DFT results

PBEsol on r²SCAN+rVV10 geometries predicts that a vacuum-separated ZrO2 (001) slab containing 6 cation layers and constructed from the monoclinic structure (space group P21/c) (p(2×1), clean surfaces, 1 substitutional Mg at Zr sites with 1 O vacancy per 54 Å² cell, dopants in the surface cation layer) (remark: the same calculation in r2SCAN+rVV10 missed its lab check; the doped film is only metastable with the dopants in the middle) has a ΔE_seg from the slab center, negative if favorable of -1.253 eV per Mg.